[MACE-MPA-0+D3(BJ) (machine-learned potential)] BrCuH₃N (P2₁): formation energy per atom = -0.51 eV atom⁻¹ [experiment: BrCuH3N (phase not stated): formation enthalpy = -52.3 kcal/mol (single crystal)]
[HSE06] HgMn₃S₄ (Pmm2) (remark: not the ground state): formation energy per atom = -0.91 eV atom⁻¹
[SCAN] CsLaSTe (R3m) (remark: doubtful: it includes the strain energy of another functional's geometry): formation energy per atom = -1.93 eV atom⁻¹
[optB88-vdW] Ag₂Pd₃Sn (C2/m): formation energy per atom = -0.27 eV atom⁻¹
[HSE06] FeRh₂S₄ (P1̄) (remark: doubtful: the run may have ended in a false, metastable or unconverged electronic or spin state): formation energy per atom = -0.59 eV atom⁻¹
[AM05] FeO₆Sr₂Ta (Fm3̄m): formation energy per atom = -2.68 eV atom⁻¹
[SevenNet-0 (machine-learned potential)] LiTaTe₂ (P6₃/mmc): formation energy per atom = -0.52 eV atom⁻¹
[LDA] CHf₆ (P3̄1m): formation energy per atom = -0.25 eV atom⁻¹
[PBEsol] BiFe₂O (I4₁/amd) (remark: doubtful): formation energy per atom = -0.25 eV atom⁻¹
[HSE06] BaCuPSe₄ (I4̄): formation energy per atom = -0.80 eV atom⁻¹
[HSE06] B₂BaGeO₆ (R3̄): formation energy per atom = -2.50 eV atom⁻¹
[PBEsol] Ge₃Ir₂RhSc₃ (Amm2): formation energy per atom = -1.01 eV atom⁻¹
[rVV10] C₄H₅BrIN₃ (P1̄): formation energy per atom = -0.18 eV atom⁻¹
[PBEsol] ScMnSn (Pnma): formation energy per atom = -0.32 eV atom⁻¹
[AM05] AgAl₂Se₄ (P4̄2m): formation energy per atom = -0.55 eV atom⁻¹
[rVV10] Mo₄STe₉Ti (Cm): formation energy per atom = -0.31 eV atom⁻¹
[rVV10] AlMg₃Zr₄ (P4/mmm): formation energy per atom = -0.03 eV atom⁻¹
[WC] GaLu₂N₆Sc₃ (Pm) (remark: doubtful: it includes the strain energy of another functional's geometry): formation energy per atom = -1.64 eV atom⁻¹
[r2SCAN] As₃Cu₄K (P4/mmm): formation energy per atom = -0.16 eV atom⁻¹
[r2SCAN] AuCsTe (Cmcm): formation energy per atom = -0.82 eV atom⁻¹
[HSE06] Be₂HgMgTe₄ (R3m): formation energy per atom = -0.48 eV atom⁻¹
[PET-OMat-S (machine-learned potential)] SrGe5Te6 (C2/m): formation energy per atom = -0.31 eV atom⁻¹
[PBEsol] MnPt₉Ta₂ (P4/mmm): formation energy per atom = -0.59 eV atom⁻¹
[PET-MAD-S 1.6+D3(BJ) (machine-learned potential)] Al₂Ga₂Li₄S₅Se₃ (P1): formation energy per atom = -1.31 eV atom⁻¹